Simulation summary

At the PBE level, Ti2Al3C4 [P6_3/mmc] (+1% biaxial strain parallel to (11-20)) shows a density of states within about 0.4 eV of the Fermi level of 0.165 states/eV per atom, an energy relative to the unstrained cell of 2.534 meV/atom and a mean in-plane stress, positive in tension of 3.748 GPa.
According to LAK, ZrGe [Cmcm] has a density of states within about 0.4 eV of the Fermi level of 0.320 states/eV per atom.
At the SCAN level, AgIn [C2/m] shows a density of states within about 0.4 eV of the Fermi level of 0.312 states/eV per atom.
At the PBE level, HfZrTa2O8 [C222] (remark: doubtful) shows a density of states within about 0.4 eV of the Fermi level of 0.460 states/eV per atom.
According to LDA, Bi2PCl [P3m1] has a density of states within about 0.4 eV of the Fermi level of 0.389 states/eV per atom.
According to WC, NbNi9Al2 [P4/mmm] (uniaxially strained by +1.5% along [100], zero transverse strain) (remark: doubtful) has a density of states within about 0.4 eV of the Fermi level of 0.512 states/eV per atom.
According to PBE, Ru2Ni3Zn [P4/mmm] has a density of states within about 0.4 eV of the Fermi level of 1.102 states/eV per atom.
According to optB86b-vdW, Ni5Ge3 [C2/c] has a density of states within about 0.4 eV of the Fermi level of 0.525 states/eV per atom.
According to rSCAN, TiCrN2 [P-3m1] has a density of states within about 0.4 eV of the Fermi level of 0.312 states/eV per atom, a spin polarisation near the Fermi level of 6.08 % and a largest spin moment on one atom of 2.814 μB.
According to PBE, LaMnCrIr2As12 [P-1] has a density of states within about 0.4 eV of the Fermi level of 0.248 states/eV per atom and a largest spin moment on one atom of 1.879 μB.
At the LDA level, Ge2InBiTe5 [P-3m1] shows a density of states within about 0.4 eV of the Fermi level of 0.237 states/eV per atom.
At the PBEsol level, HfTi6N7 [I4/mmm] (+1% biaxial strain parallel to (001)) shows a density of states within about 0.4 eV of the Fermi level of 0.411 states/eV per atom, an energy relative to the unstrained cell of 4.052 meV/atom and a mean in-plane stress, positive in tension of 6.539 GPa.
At the PBE level, TaW4GeSi9 [I4mm] (-1% biaxial strain in the (001) plane) shows a density of states within about 0.4 eV of the Fermi level of 0.198 states/eV per atom, an energy relative to the unstrained cell of 4.183 meV/atom and a mean in-plane stress, positive in tension of -4.815 GPa.
According to LDA, NbW3S7Se [Pm] (-2% biaxial strain in the (001) plane) (remark: doubtful: the average over energy may be far from the value at the Fermi level itself, and can even change the other way) has a density of states within about 0.4 eV of the Fermi level of 0.244 states/eV per atom.
At the PBE level, NbCoAl2 [P4/mmm] (spins ferromagnetic) shows a density of states within about 0.4 eV of the Fermi level of 0.746 states/eV per atom, a spin polarisation near the Fermi level of -21.76 % and a largest spin moment on one atom of 0.817 μB.
According to revPBE, Ta6CAsN4 [Pm] (+1% uniaxial strain along [100]) has a density of states within about 0.4 eV of the Fermi level of 0.206 states/eV per atom.